Computed values

We ran PET-MAD-S 1.6 (machine-learned potential) on VWRh4 in P2/m and found that its energy of mixing from WRh2 and VRh2 in the I4/mmm structure is 9.663 meV/atom.